DFT results

NaGdSe2 (R-3m) | TASK | largest on-site spin moment 6.768 μ_B
ZnHfN2 (I-42d), neutral Hf-on-Zn antisite, relative to the pure elements, supercell of 32 atoms | BEEF-vdW (remark: doubtful: it includes the strain energy of another functional's geometry) | defect formation energy -0.58 eV
Sc2CuS (Cmcm), (110) slab, 10.5 Å thick film | HSEsol (remark: doubtful: it includes the strain energy of another functional's geometry) | surface energy γ 1.54 J m⁻²
CoCuAl2 (Fm-3m), (110) slab, 4.1 Å thick film | MVS | density of states within about 0.2 eV of the Fermi energy 0.789 states/eV per atom
TaCrN (P31m), (10-10) surface, 17.5 Å film | PBEsol (remark: doubtful: a missing or small moment may come from starting with too little spin, or none) | vacuum work function 4.15 eV
La3In2Ga2 (C2/m) | BLYP (remark: doubtful: it includes the strain energy of another functional's geometry) | formation energy -0.51 eV per atom
Mg2CdZnO4 (I-42m), (100) slab, 11.8 Å thick film | HSE06 | computed VBM–CBM gap 0.98 eV
Zn2Al7 (P-31m), (10-10) slab, 16.9 Å thick film | LDA | vacuum work function 4.17 eV
TaPd2Au6 (C2/m), (100) slab, 11.7 Å thick film | PBEsol | vacuum work function 4.76 eV
ordered In0.75Ga0.25Se (Cm) | r2SCAN+D3(BJ) | directionally averaged hole effective mass (harmonic mean) 0.246 m_0
D022 TaPd3 (I4/mmm), Pt substituting for Pd (site 2 of 2), 1 in 27 | PBEsol | substitutional energy -0.43 eV
Sn2BiSbSe5 (Cm), (010) slab, 5.8 Å thick film | r2SCAN | computed VBM–CBM gap 1.35 eV
HfO2 (P42/nmc), (101) surface, 5.8 Å film | LDA | valence band maximum below the vacuum level 6.85 eV
KMgAgS2 (P2/c), neutral O interstitial defect, relative to the pure elements, supercell of 40 atoms | PBEsol | defect formation energy -1.02 eV
Ru4SeCl9Br2 (Pmm2), far pair | HSE06+D3(BJ) | density of states within about 0.4 eV of the Fermi energy 0.263 states/eV per atom
Rb2OsO2F4 (C2/m), neutral Os vacancy defect, 36 atoms/cell | r2SCAN+D3(BJ)-ATM | largest on-site spin moment 0.338 μ_B